K2NaInBr4 [P2/m] by r2SCAN+rVV10 -> conduction-band effective mass 0.63 m_0
MgIn2S4 [R-3m] by r2SCAN+rVV10 -> conduction-band effective mass 0.21 m_0
LiBa4Np3O12 [Im-3m] by DFT-r2SCAN -> conduction-band effective mass 31.00 m_0
LaCeO2Br2 [P4mm] by r2SCAN+rVV10 -> conduction-band effective mass 4.40 m_0
PtH14C10O4 [P-1] by r2SCAN+rVV10 -> conduction-band effective mass 3.60 m_0
RaVF6 [C2/m] by r2SCAN+U -> conduction-band effective mass 13.00 m_0
AgC3O4N [Pbca] by DFT-r2SCAN -> conduction-band effective mass 7.30 m_0
chrysoberyl-type beryllium chromite by r2SCAN+U -> conduction-band effective mass 3.80 m_0